Relaxed structures from a DFT study of these cases:
- a 2-atom Fe cluster on Ta(110)
- a single Fe adatom on Ta(110)
- a 3-atom Fe cluster on Ta(110)
- a 4-atom Fe cluster on Ta(110)
- a 5-atom Fe cluster on Ta(110)
- a 6-atom Fe cluster on Ta(110)

They can include metastable forms and reference structures, such as a clean host or a free molecule. Learned potentials proposed many of the starting structures, and made any amorphous part.

A slab (Fe6Ta96, net moment 11.9 μB), relaxed in RPBE with the first 48 atoms held:
102
Lattice="11.5673 -8.1793 0 7.7115 10.9058 0 0 0 25.8483" pbc="T T F"
Ta 7.712 -5.453 2.027
Ta 10.603 -5.452 2.027
Ta 3.856 -2.727 2.027
Ta 6.748 -2.727 2.027
Ta 9.64 -2.727 2.027
Ta 12.531 -2.727 2.027
Ta 0 0 2.027
Ta 2.892 0 2.027
Ta 5.784 0 2.027
Ta 8.676 0 2.027
Ta 11.567 0 2.027
Ta 14.459 0 2.027
Ta 1.928 2.727 2.027
Ta 4.82 2.727 2.027
Ta 7.712 2.727 2.027
Ta 10.603 2.727 2.027
Ta 13.495 2.727 2.027
Ta 16.387 2.727 2.027
Ta 3.856 5.452 2.027
Ta 6.748 5.452 2.027
Ta 9.64 5.452 2.027
Ta 12.531 5.452 2.027
Ta 5.784 8.179 2.027
Ta 8.676 8.179 2.027
Ta 9.64 -6.816 4.388
Ta 5.784 -4.09 4.388
Ta 8.676 -4.09 4.388
Ta 11.567 -4.09 4.388
Ta 1.928 -1.363 4.388
Ta 4.82 -1.363 4.388
Ta 7.712 -1.363 4.388
Ta 10.603 -1.363 4.388
Ta 13.495 -1.363 4.388
Ta 0.964 1.363 4.388
Ta 3.856 1.363 4.388
Ta 6.748 1.363 4.388
Ta 9.64 1.363 4.388
Ta 12.531 1.363 4.388
Ta 15.423 1.363 4.388
Ta 2.892 4.09 4.388
Ta 5.784 4.09 4.388
Ta 8.676 4.09 4.388
Ta 11.567 4.09 4.388
Ta 14.459 4.09 4.388
Ta 4.82 6.816 4.388
Ta 7.712 6.816 4.388
Ta 10.603 6.816 4.388
Ta 6.748 9.542 4.388
Ta 10.585 -5.457 6.744
Ta 13.472 -5.477 6.688
Ta 7.714 -5.446 6.745
Ta 12.525 -2.723 6.725
Ta 15.439 -2.696 6.687
Ta 2.876 -0.031 6.687
Ta 5.79 -0.003 6.725
Ta 14.459 0.013 6.731
Ta 7.731 2.73 6.744
Ta 10.601 2.72 6.745
Ta 13.492 2.724 6.731
Ta 16.384 2.727 6.733
Ta 19.26 2.72 6.733
Ta 4.843 2.751 6.688
Ta 6.767 5.459 6.733
Ta 9.642 5.452 6.733
Ta 12.535 5.455 6.731
Ta 5.789 8.187 6.727
Ta 8.67 8.172 6.727
Ta 11.567 8.166 6.73
Ta 6.753 -2.722 6.766
Ta 9.635 -2.72 6.774
Ta 8.68 -0.006 6.774
Ta 11.562 -0.005 6.766
Ta 3.854 1.364 8.921
Ta 2.894 4.089 8.921
Ta 8.655 -4.07 9.03
Ta 9.66 1.344 9.03
Ta 12.513 1.388 9.007
Ta 15.413 1.372 9.006
Ta 18.297 1.375 9.006
Ta 8.714 4.08 9.013
Ta 11.57 4.104 8.987
Ta 14.456 4.075 8.987
Ta 17.312 4.099 9.013
Ta 4.835 6.834 9.032
Ta 7.729 6.804 9.006
Ta 10.613 6.807 9.006
Ta 13.514 6.791 9.007
Ta 9.625 9.524 9.032
Ta 12.505 -6.85 9.074
Ta 11.556 -4.106 9.067
Ta 4.792 -1.372 9.06
Ta 10.625 -1.386 9.077
Ta 13.523 -1.355 9.061
Ta 7.691 -1.341 9.077
Ta 6.759 1.379 9.068
Ta 5.81 4.124 9.074
Fe 12.823 -2.94 10.931
Fe 5.493 0.213 10.931
Fe 2.978 0.261 10.899
Fe 4.62 2.601 10.919
Fe 2.127 2.851 10.919
Fe 3.77 5.192 10.899

A slab (Fe6Ta96, net moment 13.4 μB), relaxed in RPBE with the first 48 atoms held:
102
Lattice="11.5673 -8.1793 0 7.7115 10.9058 0 0 0 25.8483" pbc="T T F"
Ta 7.712 -5.453 2.027
Ta 10.603 -5.452 2.027
Ta 3.856 -2.727 2.027
Ta 6.748 -2.727 2.027
Ta 9.64 -2.727 2.027
Ta 12.531 -2.727 2.027
Ta 0 0 2.027
Ta 2.892 0 2.027
Ta 5.784 0 2.027
Ta 8.676 0 2.027
Ta 11.567 0 2.027
Ta 14.459 0 2.027
Ta 1.928 2.727 2.027
Ta 4.82 2.727 2.027
Ta 7.712 2.727 2.027
Ta 10.603 2.727 2.027
Ta 13.495 2.727 2.027
Ta 16.387 2.727 2.027
Ta 3.856 5.452 2.027
Ta 6.748 5.452 2.027
Ta 9.64 5.452 2.027
Ta 12.531 5.452 2.027
Ta 5.784 8.179 2.027
Ta 8.676 8.179 2.027
Ta 9.64 -6.816 4.388
Ta 5.784 -4.09 4.388
Ta 8.676 -4.09 4.388
Ta 11.567 -4.09 4.388
Ta 1.928 -1.363 4.388
Ta 4.82 -1.363 4.388
Ta 7.712 -1.363 4.388
Ta 10.603 -1.363 4.388
Ta 13.495 -1.363 4.388
Ta 0.964 1.363 4.388
Ta 3.856 1.363 4.388
Ta 6.748 1.363 4.388
Ta 9.64 1.363 4.388
Ta 12.531 1.363 4.388
Ta 15.423 1.363 4.388
Ta 2.892 4.09 4.388
Ta 5.784 4.09 4.388
Ta 8.676 4.09 4.388
Ta 11.567 4.09 4.388
Ta 14.459 4.09 4.388
Ta 4.82 6.816 4.388
Ta 7.712 6.816 4.388
Ta 10.603 6.816 4.388
Ta 6.748 9.542 4.388
Ta 10.591 -5.47 6.723
Ta 3.856 -2.726 6.723
Ta 6.751 -2.727 6.733
Ta 9.637 -2.732 6.742
Ta 12.537 -2.718 6.738
Ta 2.891 0.003 6.733
Ta 5.782 -0.002 6.74
Ta 11.559 -0.012 6.717
Ta 14.46 0.003 6.702
Ta 1.923 2.722 6.742
Ta 13.511 2.76 6.714
Ta 16.411 2.76 6.682
Ta 3.847 5.442 6.717
Ta 9.635 5.447 6.745
Ta 12.524 5.456 6.737
Ta 15.415 5.454 6.736
Ta 5.809 8.205 6.715
Ta 8.681 8.173 6.737
Ta 7.715 10.898 6.736
Ta 8.674 -0.004 6.753
Ta 4.817 2.724 6.752
Ta 7.706 2.718 6.76
Ta 10.589 2.721 6.761
Ta 6.745 5.438 6.761
Ta 5.8 -4.088 8.996
Ta 8.652 -4.091 9.004
Ta 11.539 -4.131 8.981
Ta 4.806 -1.383 8.982
Ta 7.686 -1.36 9.009
Ta 1.923 -1.347 8.996
Ta 0.97 1.339 9.005
Ta 3.867 1.341 9.008
Ta 6.737 1.351 9.021
Ta 12.47 1.443 8.976
Ta 15.476 1.438 8.981
Ta 8.671 4.086 9.015
Ta 11.53 4.128 9.018
Ta 14.414 4.108 9.048
Ta 17.327 4.055 8.998
Ta 4.912 6.785 8.979
Ta 7.758 6.794 9.017
Ta 10.614 6.831 8.988
Ta 6.78 9.506 9.049
Ta 14.437 -4.102 9.059
Ta 10.6 -1.386 9.064
Ta 13.565 -1.263 9.131
Ta 9.597 1.335 9.071
Ta 5.766 4.042 9.07
Fe 12.569 -2.653 10.873
Fe 15.34 -2.572 10.923
Fe 11.73 -0.009 10.92
Fe 13.933 1.414 11.048
Fe 15.945 -0.027 11.054
Fe 13.823 -0.873 11.887
